Simulation summary

1. BiSbS3 (space group Cm), nanosheet, thickness of 2 layers: PBE+D3(BJ) cleavage energy 0.34 J m⁻²